Calculated properties

Formula & System & Functional & Remark & Molecular adsorption energy (negative if bound) [eV] \\
\hline
dried a-SiO2 with strained, exposed Si sites and 1.4 free OH/nm² & RuO4 adsorbed, cell footprint 1.45 nm² & r²SCAN+rVV10 & not checked against measurements; one patch of a glass that a learned potential made; the slab has a lower form & -0.88 \\